{"formula": "La4NiCo3O12", "sg": "P-1", "xc": "HSE06 hybrid DFT", "maximum magnitude of the atomic-sphere moment μ(Co) [μB]": 3.01, "maximum magnitude of the atomic-sphere moment μ(Ni) [μB]": 1.62, "maximum magnitude of the atomic-sphere moment μ(O) [μB]": 0.15}
{"formula": "Sr2YNbO6 (strontium yttrium niobate)", "sg": "P2_1/c", "xc": "r2SCAN meta-GGA", "46 component of the elastic stiffness tensor in Voigt notation [GPa]": 6.3}
{"formula": "Cs4YAc3O8", "sg": "R-3m", "xc": "r2SCAN meta-GGA", "in-plane (ab) electron effective mass [m0]": 0.51, "electron effective mass along c [m0]": 0.72}
{"formula": "NiCu2", "sg": "Cmcm", "xc": "r2SCAN meta-GGA", "closest Cu–Cu contact distance [Å]": 2.47, "nearest-neighbour Ni–Cu distance [Å]": 2.47}